Simulation summary

Ba2BiFeS5 [Pnma, no. 62] by r2SCANh -> net moment 0.00 μB/atom
SrSb2F12 [P-4m2, no. 115] by HSE06+D3 -> net moment 0.00 μB/atom